Calculated properties

## cubic ZnS (F-43m) with Al on 1.56% of the Zn sites (4.0×10²⁰ cm⁻³), periodic array of neutral dopants, at the undoped r2SCAN lattice, no spin-orbit coupling
LAK on r2SCAN geometries results
remark: the same calculation in HSE06 missed its lab check
Burstein–Moss shift of the undoped host at the same electron concentration in the rigid-band approximation: 0.742 eV
rigid-band electron optical effective mass of the undoped host at equal carrier density: 0.375 m_e
rigid-band unscreened plasma energy of the pristine host at equal electron density: 1.21 eV